Calculated properties

Within SCAN, BaSrPb2O6 (I-42m) (remark: doubtful: it includes the strain energy of another functional's geometry) is found to have a ΔE_mix vs. I4/mcm BaPbO3 and I4/mcm SrPbO3 of 1.974 meV/atom.